- aqueous SiF3-NHCH3 + HF reaction (Si–N cleavage, SiCN cluster model), associative attack at 1 molar etchant, with 3 more water molecules included explicitly: PBE0-D3(BJ)/SMD//B3LYP-D4 (remark: this method missed its lab check; ωB97M-V's Si-N barriers are far below those from measured etch rates) maximum Gibbs energy rise from the reactants or any minimum to a later transition state at 25 °C 75.1 kJ/mol, log₁₀(k_TST/s⁻¹) per bond (25 °C, [etchant] = 1 M) -0.4
- MgO (Fm-3m), Be migration by the interstitial mechanism, path: the lowest for long-range travel, charge +2: HSE06 (remark: not checked against measurements) migration energy 2.28 eV, migration volume ΔVm = ∂Em/∂P 5.0 Å^3, strain derivative of the migration barrier for biaxial strain in the (001) plane (tensile positive), minimum over orientations -258 meV/%, strain derivative of the migration barrier for biaxial strain in the (001) plane (tensile positive), maximum over orientations 22 meV/%, (∂Em/∂ε)_min over orientations, uniaxial stress along [110], tension positive -196 meV/%, upper limit over orientations of the slope of hopping barrier versus tensile strain, uniaxial loading along [110] 11 meV/%
- clean (0001)-oriented α-Al2O3 slab, reaction AlCl3(TMEDA)* + 3 H* (on O) → Al vacancy holding 3 H + AlCl3(TMEDA)(g) (TMEDA = tetramethylethylenediamine) at a top Al atom (originally bonded to 3 O), simulation cell with a 1.37 nm² cross-section parallel to the surface: ωB97M-V//r2SCAN+rVV10 (remark: not checked against measurements; a state may be metastable) energy required for desorption of the etch product 3.58 eV
- Zn vacancy with added H near the interface of amorphous Al2O3 on ZnO(11-20), in the ZnO, 2.3 Å away from interface 1: HSE06 (remark: one site in one model) spin-only total magnetic moment of the supercell, charge state +2 1 Bohr magnetons, nearest-neighbour distance of the H atom (H–O), q = +2 0.963 Å, partial charge of the hydrogen atom from intrinsic atomic orbitals, charge state +2 0.39 e, largest atomic Hirshfeld spin population, on O, charge state +2 0.47 Bohr magnetons
- hexagonal La2O3(0001) hydroxylated to 10.0 OH groups per nm², band of the O-H stretch of weakly hydrogen-bonded OH bonded to Hf and two La (one mode per cell) at the reacting site after the step O-H* + O-HfCl3* → (O)2HfCl2* + HCl (earlier: HfCl4 binds at O-H and loses Cl as HCl), cell covering 1.2 square nanometres: PBEsol (remark: not checked against measurements; one of several forms of this termination; the product may have lower forms; rough, from few k-points) infrared band strength per cell, summed over the two in-plane axes 1400 km/mol
- reaction Ti(N(CH3)2)4* → Ti(CH3NCH2)(N(CH3)2)3* + H* on Si-terminated C54-TiSi2(111) precovered with 13.2 H per nm², 1.82 nm² of surface per periodic cell: optB88-vdW//rev-vdW-DF2 (remark: the same calculation in rev-vdW-DF2 missed its lab check on clean surfaces' barriers; the layer has a lower arrangement that the search missed; the surface itself rearranges; counts from the reactant's rearranged layer; the search may have missed a lower arrangement of the layer; may include a further rebuilding of the surface) TS energy shift, covered minus clean surface, gas-referenced 0.41 eV
- rutile (titania), Rh substituting for Ti (Rh_Ti), charge +2, spin 3/2, about C2 symmetry, nucleus: O with 1 Rh at 1.95 Å and 2 Ti at 1.96 to 1.99 Å, 1.95 Å from the atom with the most spin, mean of 2 alike: HSE06 (remark: the ground state is unsure) Np↑ − Np↓ in the atom's PAW sphere 0.085 electrons
- 4H-SiC(0001) with a single hydrogen atom chemisorbed on each first-layer Si atom, etch step (*C)3Si• + ClF3(g) → (*C)3SiF + ClF2(g) (the dangling bond taking F from ClF3), computational cell spanning 0.98 nm² in the surface plane: RPBE//r2SCAN+rVV10 (remark: r2SCAN+rVV10 missed its lab check on barriers; a state is metallic, and so sensitive to the k-mesh; a structure isn't fully relaxed; no saddle was found; on the hexagonally stacked one of this polytype's two terraces; semilocal DFT tends to lower or remove radicals' barriers) overall energy barrier (largest increase from any state to a subsequent one, including desorption) 0.13 eV
- a Ga vacancy near the interface of Al2O3 on In0.5Ga0.5As(110), 5.0 Å into the In0.5Ga0.5As from interface 1, the upper (110) face of In0.5Ga0.5As against Al2O3, at a site bonded to 4 As, Fermi level at the VBM of In0.5Ga0.5As, against α-Ga: HISS (remark: one site in one model; the defect moves or rebonds away from this site; a hybrid's energy for a metal is a doubtful reference; not checked against measurements) defect formation energy E_f for q = +1 2.74 eV
- monoclinic YAl3N4 (No. 8), Gd substituting for Y (Gd_Y), ordered alloy: HSE06 (remark: this charge state isn't settled) shortest Gd–N separation, defect charge +1 2.12 Å, off-center distance of the Gd dopant, charge state +1 0.14 Å, shortest Gd–N separation, defect charge 0 2.15 Å, off-center distance of the Gd dopant, charge state 0 0.01 Å
- monoclinic hafnia (No. 14), Nb substituting for Hf paired with an O vacancy defect (Nb_Hf–Vac_O), charge -3, spin 1, on the O site with 3 Hf at a mean 2.08 Å, about C1 symmetry, nucleus: O with 3 Hf at 2.04 to 2.24 Å and 1 Nb at 2.23 Å, 2.23 Å from the atom with the most spin: HSE06 (remark: the ground state is unsure) principal component of A(¹⁷O) with the smallest absolute value 0.02 MHz, oxygen-17 hyperfine interaction tensor eigenvalue with the middle absolute value 4.43 MHz, oxygen-17 hyperfine interaction tensor eigenvalue farthest from zero -5.29 MHz, core-polarisation term of the isotropic ¹⁷O HFCC 1.57 MHz
- a-In–Ga–Zn–O with cation ratio In:Ga:Zn = 2:3:1, O atom (bonded to 1 In, 1 Ga and 1 Zn; to 1 In, 2 Ga and 1 Zn without the defect; 3.03 Å from the defect) at an O vacancy (charge +2; the missing O was bonded to 1 In, 2 Ga and 1 Zn; nearest metals In at 2.0 Å, Ga at 2.0 Å, Zn at 2.2 Å, Ga at 2.4 Å and Ga at 3.4 Å): HSE06 on r2SCAN geometries (remark: such values missed their lab check; a learned potential made the glass; includes a lasting rearrangement of the glass) C_Q (e²qQ/h) of ¹⁷O 4.01 MHz
- adsorbed SiHCl3 → adsorbed SiCl3 + adsorbed H on Ni/Si-terminated NiSi(111) bearing 0.6 iPr-dad ligands per nm², 1.54 nm² cell, iPr-dad: 1,4-diisopropyl-1,4-diazabutadiene: rev-vdW-DF2 (remark: this method missed its lab check on clean surfaces' barriers) ETS − EIS, with the adsorbed reactant as initial state 0.27 eV, ETS − E(gas-phase reactant) -0.24 eV
- gas-phase ion-pair formation e⁻ + MeSH → SMe⁺ (rearranged) + H⁻ + e⁻, parent molecule: methanethiol: PBE0-D3(BJ)//ωB97X-D3(BJ) (remark: not checked against measurements) thermochemical onset at 0 K 10.96 eV
- diamond cubic silicon, substitutional Au dopant paired with a Si self-interstitial (Au_Si–Si_i), total magnetic moment 0 μB for q = +1 and 1 μB for q = 0: HISS (remark: it has rearranged away from the named sites; one charge is never the lowest (negative U); other motions may carry the capture; one vibration describes it poorly; from an extrapolated curve; such barriers missed their lab check, and real ones can be far lower) ΔEb for h⁺ capture (Marcus), initial charge state 0 1.86 eV
- a-Ga-Zn-O (cation ratio Ga:Zn = 2:1), Ga atom (bonded to 4 O; to 5 O without the defect; 3.75 Å from the defect) at an O vacancy holding two H (charge 0; as two H on metals; the missing O was bonded to 2 Ga and 1 Zn; nearest metals Ga at 1.7 Å, Zn at 1.8 Å, Ga at 2.1 Å, Ga at 3.0 Å and Ga at 3.3 Å): HSE06 on r2SCAN geometries (remark: such values missed their lab check; a learned potential made the glass) C_Q (e²qQ/h) of ⁷¹Ga 19.1 MHz
- gas-phase abstraction Ru(MeCp)2 + CH3 → Ru(cyclo[C(CH2)CHCHCHCH])(MeCp) + CH4: PBE0-D3(BJ)//ωB97X-D3(BJ) (remark: the same calculation in ωB97M-V missed its lab check on transition metals' reaction enthalpies) 298 K reaction enthalpy -52.2 kJ/mol
- diffusion of O toward the bulk at the stepped Ru(10-15) surface, 14.8 O/nm² adlayer (15/cell), weakest-bound atom, subsurface ≤ 2.15 Å deep → 2.15–4.3 Å deep, most stable site of each range, rest on the surface: rev-vdW-DF2 + harmonic transition-state theory (remark: not checked against measurements) log10 of the rate coefficient in 1/s at 200 °C -13.4, log10 of the rate coefficient in 1/s at 300 °C -8.8, log10 of the rate coefficient in 1/s at 400 °C -5.5
- TiSi2O6 glass, one HCl molecule: PBE0-D3(BJ) on r2SCAN+rVV10 geometries (remark: not checked against measurements; a learned potential made the glass; for the intact gas, which may also react with the glass; in some cells counted from a lower form of the glass) activation energy for permeation, from the gas phase to the top of the easiest path through the glass (median of 5 cells) 1.47 eV, activation energy for diffusion, from the most stable site to the top of the easiest path through the glass (median of 5 cells) 1.88 eV
- reaction Si2H6* → SiH3SiH2* + H* on Si-terminated IrSi(011) (axes b < a < c) precovered with 2.5 CH2CHCH2 per nm², 1.57 nm² of surface per periodic cell: rev-vdW-DF2 (remark: this method missed its lab check on clean surfaces' barriers; the saddle has no imaginary mode on a rigid slab; the saddle is mainly another motion than the bond's breaking) activation energy of the reverse reaction from the separately adsorbed products 2.18 eV, ETS − E(gas-phase reactant) -0.16 eV
- a-In-Ga-O (cation ratio In:Ga = 1:2), O atom (bonded to 2 In and 1 Ga at 1.83 to 2.10 Å), quenched structure 8, no defects: LAK on r2SCAN geometries (remark: such values missed their lab check; a learned potential made the glass) C_Q (e²qQ/h) of ¹⁷O 5.52 MHz
- Rh in place of one Mo atom 3.0 Å below the Mo(100) surface: r2SCAN+rVV10 on rescaled rev-vdW-DF2 geometries (remark: the same calculation in rev-vdW-DF2 missed its lab check on pure metals) substitutional formation energy E_form (Rh supplied by solid rhodium, Mo removed to solid molybdenum) 0.68 eV, solute segregation energy (zero at the corresponding site 4.6 Å deep, negative where this site is more stable) 0.28 eV
- wurtzite AlN alloyed with Zn and Ge at 12.5% and 12.5% of the cation sites, respectively, zero stress, single Al36Zn6Ge6N48 SQS, homogeneous polarization switching via the nonpolar h-BN-like phase: r2SCAN+rVV10 volume per cation site (TS) 20.10 Å^3, transition-state c/a ratio 1.290, calculated VBM–CBM gap (at the transition state) 1.72 eV
- aqueous Si–Si hydrolysis of the silicon model cluster Si(SiH3)2(OH)–SiH3, +6 explicit H2O, pure H2O, associative: PBE0-D3(BJ)/SMD//B3LYP-D4 (remark: this method missed its lab check) Gibbs free energy of the second transition state (H transfer) relative to the separated reactants at 25 °C 87.7 kJ/mol
- low-density SiO2 glass, reaction Si-O + H2 → Si-H + H-O of one molecule with one Si-O bond, precursor state, intact molecule beside a representative 1.61 Å bond in a 125° Si–O–Si bridge, target Si bound to 4 O, departing O to 2 Si: r2SCAN+rVV10 (remark: the glass is a bond-switching model) attacked-Si Bader charge 3.26 e, net atomic charge of the leaving O from Bader analysis -1.63 e, Bader charge on the attacking H atom of the molecule 0.00 e, atoms-in-molecules (AIM) net charge of the transferred hydrogen 0.00 e
- β-Si3N4(0001) with 6.0 NH2 and 6.0 NH per nm², band of the C-H stretch of CH3 bonded to N (one mode per cell) at the reacting site before the step N-Hf(NH2)(NEtMe)2* + NH3 → N-Hf(NH2)2(NEtMe)* + HNEtMe (earlier: Hf(NEtMe)4 binds at N-H and loses NEtMe as HNEtMe, then NH3 replaces the grafted group's NEtMe with NH2, releasing HNEtMe), 1.5 nm² cell: r2SCAN+rVV10 (remark: such values missed their lab check in r2SCAN+rVV10) harm. freq. 3075 cm^-1, anharmonic wavenumber ν̃_anh (Morse approximation) 2947 cm^-1, harmonic wavenumber ν̃ of the deuterated analogue (D instead of H) 2272 cm^-1
- pre-reaction complex of the gas-phase ligand exchange MoF5 + SiH2I2 → MoF4I + SiH2FI, spin doublet: ωB97X-D3(BJ) r(Si–F) for the bond made in the reaction 2.86 Å, Si–F Mayer BO (bond made in the reaction) 0.05
- gas-phase abstraction Rh(EtCp)(CO)2 + O → Rh(cyclo[C(CHCH3)CHCHCHCH])(CO)2 + OH: transition-state theory with Eckart tunneling on PBE0-D3(BJ)//ωB97X-D3(BJ) (remark: not checked against measurements; overstated, as the saddle lies below the reactants) log10 of the high-pressure-limit rate constant (cm³ molecule⁻¹ s⁻¹) at 100 °C -9.2, log10 of the high-pressure-limit rate constant (cm³ molecule⁻¹ s⁻¹) at 200 °C -9.2, log10 of the high-pressure-limit rate constant (cm³ molecule⁻¹ s⁻¹) at 300 °C -9.2, log10 of the high-pressure-limit rate constant (cm³ molecule⁻¹ s⁻¹) at 400 °C -9.3
- Si DB backed by three O atoms near the Si0.5Ge0.5(001)/SiO2 interface, Si0.5Ge0.5 strained to Si, 3.6 Å into the amorphous SiO2 from interface 2, total charge 0, reaction: Si-H + H′2 → Si-H′ + HH′: r2SCAN+rVV10 (remark: one path at one site in one model; an end point may not be fully relaxed; the same calculation in HSE06 missed its lab check) activation barrier in the forward direction 2.34 eV
- orthorhombic titanium monosilicide (TiSi) (No. 62), vacancy-mediated migration of Sn, substituting for Si, with an Si vacancy partner, cell setting b < c < a: RPBE on r2SCAN geometries (remark: not checked against measurements) solute–vacancy binding energy (positive = attractive) 0.59 eV
- a shorted capacitor of wurtzite Al0.67Sc0.33N (0001) between W(110) electrodes, 8 cation planes thick, ordered alloy with zigzag chains of the rarer cation, bcc W strained to fit the film, abrupt single-domain model, with 1 N added for each outermost cation at its top interface, polarized toward the top interface: PBEsol on r2SCAN+rVV10 geometries (remark: not checked against measurements) internal electric field along the film normal (positive along the polarization) 4.8 MV/cm
- amorphous In-Ga-Zn oxide (In:Ga:Zn = 3:2:1), O atom (neighbours Ga at 1.91 Å (which has 5 O), In at 2.10 Å (6 O), In at 2.18 Å (6 O), In at 2.20 Å (6 O)), defect-free, quenched sample 5, 1 eV broadening, energy scale calibrated to ZnO's measured peak: r2SCAN with a full core hole (remark: such values missed their lab check; a learned potential made the glass) E_onset (O K-edge, σ = 0.25 Mb) 532.24 eV, center of mass of the O K-edge XAS spectrum between 528 and 548 eV 539.01 eV, energy position of peak 1 of 3 in the O K-edge X-ray absorption near-edge structure 534.2 eV, hν at the 2nd of 3 O K-edge absorption maxima 539.2 eV, position of the 3rd of 3 oxygen K-edge X-ray absorption peaks 542.5 eV